- surface obtained by adding 1.5 Cl atoms per nm² to bare Cu(111), recoil ejection of CuCl from the surface, kick along the outward normal to the group CuCl as a whole with ligands that it shared with its neighbours, which has 9 Cu-Cu and 2 Cl-Cu bonds to the surface and whose Cu lies 1.84 Å below the highest atom, 0.66 nm² cell at 0 K: r²SCAN molecular dynamics (remark: not checked against measurements) outward kinetic energy left to the CuCl once it has escaped (estimated after a recoil of 4.85 eV) 0.05 eV, outward kinetic energy left to the CuCl once it has escaped (estimated after a recoil of 7.156 eV) 2.43 eV